Simulation summary

tetragonal NdSc$_4$BiSb$_4$ (space group No. 87)
functional: DFT-r2SCAN
ρ: 6.19 g/cm³
energy above the lowest-energy combination of other phases: 48 meV atom⁻¹
DOS at the Fermi level: 0.14 per eV per atom

hexagonal Pd$_6$Zn$_2$Si (space group No. 189)
functional: DFT-r2SCAN
mean atomic volume: 14.3 Å³ per atom

triclinic Ba$_4$Fe$_4$MoO$_4$(SO$_4$)$_7$ (space group No. 1)
functional: r2SCAN+U
remark: the magnetic order is undecided
total magnetic moment per atom: 0.00 μB per atom

triclinic La$_2$Tm$_3$Ru$_2$ (space group No. 2), (2$\bar{1}$0)-oriented surface
functional: DFT-PBEsol
E$_{surf}$: 1.01 J/m2

MgNiTi3O8 (space group R-3m)
functional: r2SCAN+U
E$_{form}$: -2.83 eV/atom

tetragonal Ni$_7$Si (space group No. 123)
functional: DFT-r2SCAN
remark: the magnetic order is undecided
largest site-resolved magnetic moment: 0.85 μ_B
μ_0M_s: 0.48 T
magnitude of the spin polarization at the Fermi level: 64 %
magnetic energy difference ΔE = E$_{other}$ − E$_{FM}$ (lowest-energy other order): 3 meV per magnetic atom

tetragonal TiNi$_2$Si$_2$ (space group No. 139), (105)-oriented surface
functional: DFT-r2SCAN
workfunction: 4.29 eV

monoclinic CaMg$_2$Zn$_{12}$GeF$_{32}$ (space group No. 5)
functional: r2SCAN+rVV10
total magnetic moment per atom: 0.00 μB per atom